Computed values

* ZrAgPdSn (F-43m): optB88-vdW (remark: doubtful: it includes the strain energy of another functional's geometry) alloy formation enthalpy from the Fm-3m parent compounds ZrPd2Sn and ZrAg2Sn -20.78 meV atom⁻¹